r2SCAN+rVV10//rev-vdW-DF2 run on reaction CH2OH* → HCHO* + H* on Ru/Si-terminated CsCl-type RuSi(110) (remark: the same calculation in rev-vdW-DF2 missed its lab check) finished: activation energy (E_a) relative to the adsorbed reactant state = 0.77 eV
RPBE//rev-vdW-DF2 run on reaction cyclo[CH2CH2CHCHCH]* → CpH* + H* on Mo/N-terminated β-Mo2N(001) finished: activation energy (E_a) relative to the adsorbed reactant state = 0.39 eV
optB88-vdW//rev-vdW-DF2 run on bond scission step SiCl2N(C(CH3)(NCH3))(CH3)* → SiClN(C(CH3)(NCH3))(CH3)* + Cl* on the Si termination of NiSi2(111) (remark: the same calculation in rev-vdW-DF2 missed its lab check) finished: activation energy (E_a) relative to the adsorbed reactant state = 0.36 eV
optB88-vdW//rev-vdW-DF2 run on reaction CpH* → (Cp)* + H* on Si-terminated IrSi(011) (axes b < a < c) (remark: the same calculation in rev-vdW-DF2 missed its lab check) finished: activation energy (E_a) relative to the adsorbed reactant state = 1.05 eV, E_TS relative to the gas-phase reactant = -0.68 eV
rev-vdW-DF2 run on the reaction CCN* → CN* + C* on Al/Sc-terminated Al3Sc(111) (remark: this method missed its lab check) finished: activation energy (E_a) relative to the adsorbed reactant state = 1.53 eV
r2SCAN+rVV10//rev-vdW-DF2 run on SiCl3F* dissociation to SiCl3* + F* over the hexagonal MoSi2(10-11) surface with Si termination (remark: the same calculation in rev-vdW-DF2 missed its lab check) finished: activation energy (E_a) relative to the adsorbed reactant state = 1.17 eV, E_TS relative to the gas-phase reactant = 0.75 eV
r2SCAN+rVV10//rev-vdW-DF2 run on CCHCHCHC* dissociation into CHCHCHC* and C* on Rh(111) with 6.0 preadsorbed O atoms per nm², simulation cell of 1.01 nm² in the surface plane (remark: the same calculation in rev-vdW-DF2 missed its lab check on clean surfaces' barriers; the slab's lower magnetic state isn't used) finished: activation energy (E_a) relative to the adsorbed reactant state = 1.58 eV, reverse activation barrier from the separately adsorbed products = 0.74 eV, transition-state destabilization relative to the clean surface, both energies referenced to the gas (positive = less stable) = 0.95 eV
r2SCAN+rVV10//rev-vdW-DF2 run on the reaction HCO* → CO* + H* on Al-terminated RuAl(100) (remark: the same calculation in rev-vdW-DF2 missed its lab check) finished: activation energy (E_a) relative to the adsorbed reactant state = 0.71 eV